Calculated properties

With r2SCAN, we obtain for tetragonal Mn2Li2OSe2 in I4/mmm a ρ_calc of 4.32 g/cc, a ΔE vs. competing phases of 36 meV per atom and an atomisation energy per atom of 3.89 eV atom⁻¹.
Calculations on cubic Ir7Ta in Fm-3m with r2SCAN yield a formation energy from the elements of -0.3 eV atom⁻¹.
With r2SCAN, we obtain for orthorhombic LuAgNaF5 in Pmc2_1 a ρ_calc of 6.43 g/cc, a ΔE vs. competing phases of 62 meV per atom and an atomisation energy per atom of 4.77 eV atom⁻¹.
With r2SCAN, we obtain for hexagonal NbScN2 in P6_3/mmc a total magnetic moment per atom of 0.0 μ_B/atom.